DFT results

| Formula | Space group | System | Functional | Remark | Result |
|---|---|---|---|---|---|
| Ti₅Mo₃Al₄N₄ | P3m1 | Ga_Al (site 3 of 4), dopant: Ga, 8.33% | HSE06 | - | electronic DOS in a window of about ±0.4 eV centered on the Fermi energy 0.394 states/eV per atom |
| MgLaSn(100) surface | P4/nmm | 18.4 Å slab | PBEsol | - | electron work function 3.45 eV |
| In2SeS | Pmn21 | sheet, 1 layer | r²SCAN+D3(BJ)-ATM+SOC | - | formation enthalpy -0.66 eV/atom |
| SrPtCuZn | R3m | - | r2SCAN | doubtful | electronic DOS in a window of about ±0.4 eV centered on the Fermi energy 0.342 states/eV per atom |
| Ta₂W | - | (110) film, approximately 9 Å thick, {611} in cubic notation, with manganese replacing the outermost tungsten | HSE06 | - | electron work function 3.86 eV |
| MnGa₂O₄(110) surface | C2/m | 5.7 Å slab | PBEsol | not the ground state | electron affinity (EA) 4.08 eV |
| Ag₂ZnGeSe₃Te | Amm2 | - | r2SCAN | - | electronic DOS in a window of about ±0.4 eV centered on the Fermi energy 0.240 states/eV per atom |
| HfRhPtZn | I-4m2 | Ga_Pt, sublattice concentration 1/8 | HSE06 | - | substitution energy 2.35 eV |
| ZrTi₂N | Cmmm | - | TM | - | electronic DOS in a window of about ±0.4 eV centered on the Fermi energy 0.594 states/eV per atom |
| HfNbZn₂ | P4/mmm | - | PBEsol | - | electronic DOS in a window of about ±0.4 eV centered on the Fermi energy 0.644 states/eV per atom |
| Ba₂Mg₂Ga | P-1 | Cd_Ga, sublattice concentration 1/6 | PET-MAD-S 1.6 (machine-learned potential) | - | substitution energy 0.27 eV |
| ordered Sr₂Ag₃Al₀.₅Ga₀.₅Sn₄ | I-42m | - | r2SCAN | - | formation enthalpy -0.39 eV/atom |